IrYGe2 (space group Cmcm, orthorhombic) was studied in r2SCAN meta-GGA, where its D(E) averaged from about 0.2 eV below to about 0.2 eV above E_F equals 0.402 states/eV per atom, its shear modulus (VRH average) equals 36.63 GPa, its VRH Young's modulus equals 100.1 GPa, its Poisson's ratio (Voigt–Reuss–Hill average) equals 0.366, its longitudinal acoustic velocity (polycrystalline average) equals 4.349 km s⁻¹ and its transverse acoustic velocity v_T in polycrystalline form equals 2.001 km s⁻¹. Within HSE06 hybrid DFT, UBiTe (space group P4/nmm) (+2% biaxial strain in the (001) plane) is found to have a D(E) averaged from about 0.2 eV below to about 0.2 eV above E_F of 0.275 states/eV per atom, a spin polarization near E_F of 37.97 % and a largest local magnetic moment (spin contribution) of 2.708 μ_B. TaCa2O3 (space group Immm, orthorhombic) (P = 16 GPa) was studied in revTPSS, where its D(E) averaged from about 0.2 eV below to about 0.2 eV above E_F equals 0.343 states/eV per atom. Within GGA-PBEsol, ZrNbSi2Sb2 (space group P4mm) (on the lattice of ZrNbSi2As2) is found to have a D(E) averaged from about 0.2 eV below to about 0.2 eV above E_F of 0.233 states/eV per atom, a shear modulus (VRH average) of 135.8 GPa, a VRH Young's modulus of 337.0 GPa, a c11 of 330.1 GPa, a c12 of 159.0 GPa and a c13 of 150.3 GPa. Within r2SCAN meta-GGA, rocksalt TaC (biaxial ε_∥ = -1.2%, (111) plane) is found to have a D(E) averaged from about 0.2 eV below to about 0.2 eV above E_F of 0.290 states/eV per atom, an average Fermi velocity of 10.25 10⁵ m/s, an E_strain of 6.890 meV/atom and a mean in-plane normal stress in the tension-positive convention of -8.447 GPa. Ca3LaTe4 (space group Cmmm) (on the lattice of Ca3LaSe4) was studied in GGA-PBEsol, where its D(E) averaged from about 0.2 eV below to about 0.2 eV above E_F equals 0.218 states/eV per atom. Within r2SCAN meta-GGA, CoMnTi6 (space group I4/mmm, tetragonal) (P = 3 GPa) is found to have a D(E) averaged from about 0.2 eV below to about 0.2 eV above E_F of 1.076 states/eV per atom. La2LuNiAl3Ge2 (space group Amm2) was studied in MS-PBEl, where its D(E) averaged from about 0.2 eV below to about 0.2 eV above E_F equals 0.475 states/eV per atom. Within rev-vdW-DF2, ordered Mg0.5Zn0.5HfPt2 (space group R-3m, rhombohedral) is found to have a D(E) averaged from about 0.2 eV below to about 0.2 eV above E_F of 0.495 states/eV per atom. BiTa5 (space group Cmmm, orthorhombic) was studied in HSE06 hybrid DFT, where its D(E) averaged from about 0.2 eV below to about 0.2 eV above E_F equals 0.519 states/eV per atom. Within GGA-PBEsol, CuSc3O (space group P4/mbm, tetragonal) is found to have a D(E) averaged from about 0.2 eV below to about 0.2 eV above E_F of 0.784 states/eV per atom, a shear modulus (VRH average) of 66.31 GPa, a VRH Young's modulus of 166.4 GPa, a c11 of 207.4 GPa, a c12 of 63.15 GPa and a c13 of 68.26 GPa. Within r2SCAN meta-GGA, MoCo3Si4 (space group R3) is found to have a D(E) averaged from about 0.2 eV below to about 0.2 eV above E_F of 0.692 states/eV per atom. Pd6MnTi (space group P4/mmm, tetragonal) was studied in LDA+SOC, where its D(E) averaged from about 0.2 eV below to about 0.2 eV above E_F equals 0.795 states/eV per atom, its largest local magnetic moment (spin contribution) equals 3.754 μ_B and its largest single-atom μ_orb (magnitude) equals 0.014 μ_B. EuCsTe2 (space group P63/mmc, hexagonal) (+2.4% strain applied along the [0001] axis) was studied in PBEsol+SOC, where its D(E) averaged from about 0.2 eV below to about 0.2 eV above E_F equals 1.414 states/eV per atom, its largest local magnetic moment (spin contribution) equals 6.321 μ_B and its largest single-atom μ_orb (magnitude) equals 0.617 μ_B. PtRhScLi (space group F-43m, cubic) (constrained to the MgScRhPt lattice) was studied in vdW-DF-C09, where its D(E) averaged from about 0.2 eV below to about 0.2 eV above E_F equals 0.328 states/eV per atom and its average Fermi velocity equals 7.743 10⁵ m/s. ordered Ba0.5Sr0.5NiSn (space group Cm, monoclinic) (biaxial ε_∥ = +1.5%, (001) plane) was studied in DFT-LDA, where its D(E) averaged from about 0.2 eV below to about 0.2 eV above E_F equals 0.624 states/eV per atom. Within AM05, Mn2IrRh2PtAl2 (space group P-4m2) is found to have a D(E) averaged from about 0.2 eV below to about 0.2 eV above E_F of 0.307 states/eV per atom, a spin polarization near E_F of 46.94 % and a largest local magnetic moment (spin contribution) of 3.550 μ_B. Within GGA-PBEsol, Ir2W3Zr3 (space group Pmm2, orthorhombic) is found to have a D(E) averaged from about 0.2 eV below to about 0.2 eV above E_F of 0.689 states/eV per atom. InHf4C2Sb (space group P-6m2, hexagonal) (P = 2.5 GPa) was studied in GGA-PBEsol (remark: doubtful: the average over energy may be far from the value at the Fermi level itself, and can even change the other way), where its D(E) averaged from about 0.2 eV below to about 0.2 eV above E_F equals 0.322 states/eV per atom. ε1-Cu3Ge (space group Pmmn) (+2% uniaxial strain along [100], other dimensions held) was studied in SOGGA11, where its D(E) averaged from about 0.2 eV below to about 0.2 eV above E_F equals 0.281 states/eV per atom. Within r2SCAN meta-GGA, Ga2Zn2YNa (space group P-3m1, trigonal) is found to have a D(E) averaged from about 0.2 eV below to about 0.2 eV above E_F of 0.266 states/eV per atom. NiV2 (space group I4/mcm, tetragonal) was studied in DFT-LDA, where its D(E) averaged from about 0.2 eV below to about 0.2 eV above E_F equals 1.213 states/eV per atom. Within GGA-PBEsol, BiRuPb2O6 (space group Fm-3m, cubic) is found to have a D(E) averaged from about 0.2 eV below to about 0.2 eV above E_F of 0.232 states/eV per atom, a spin polarization near E_F of 35.24 % and a largest local magnetic moment (spin contribution) of 1.870 μ_B. Ag2Pd3Sb (space group Cmmm, orthorhombic) was studied in OFR2, where its D(E) averaged from about 0.2 eV below to about 0.2 eV above E_F equals 0.436 states/eV per atom. Within r2SCAN meta-GGA, a sheet of ReWSeS3 (+2% uniaxial strain along the shortest lattice vector, other dimensions fixed) is found to have a D(E) averaged from about 0.2 eV below to about 0.2 eV above E_F of 0.539 states/eV per atom, an E_strain of 2.153 meV/atom and a uniaxial membrane stress (negative in compression) of 0.869 N/m. Ag5Pt3 (space group Cmmm, orthorhombic) was studied in r²SCAN+rVV10 (remark: doubtful), where its D(E) averaged from about 0.2 eV below to about 0.2 eV above E_F equals 0.366 states/eV per atom. Pt6Sc2B (space group Fm-3m, cubic) was studied in DFT-LDA (remark: doubtful: the average over energy may be far from the value at the Fermi level itself, and can even change the other way), where its D(E) averaged from about 0.2 eV below to about 0.2 eV above E_F equals 0.740 states/eV per atom. AsSb2Se4 (space group R-3m, rhombohedral) was studied in TM, where its D(E) averaged from about 0.2 eV below to about 0.2 eV above E_F equals 0.410 states/eV per atom. Within GGA-PBEsol, ZnAgTe2 (space group I-42d, tetragonal) (+3% strain applied along the [110] axis) is found to have a D(E) averaged from about 0.2 eV below to about 0.2 eV above E_F of 0.624 states/eV per atom, an E_strain of 2.141 meV/atom and a uniaxial tensile stress (negative in compression) of 0.970 GPa. Ga2AuAgLa (space group P4/nmm, tetragonal) was studied in r2SCAN meta-GGA, where its D(E) averaged from about 0.2 eV below to about 0.2 eV above E_F equals 0.531 states/eV per atom. Within GGA-PBEsol, PbBaGe2O6 (space group Fm-3m, cubic) (constrained to the SrPbGe2O6 lattice) is found to have a D(E) averaged from about 0.2 eV below to about 0.2 eV above E_F of 0.077 states/eV per atom, a shear modulus (VRH average) of 132.7 GPa, a VRH Young's modulus of 329.6 GPa, a c11 of 341.3 GPa, a c12 of 148.9 GPa and a c44 of 164.6 GPa. Within vdW-DF3-opt1, WHf2Se3Te3 (space group P3m1, trigonal) is found to have a D(E) averaged from about 0.2 eV below to about 0.2 eV above E_F of 0.276 states/eV per atom.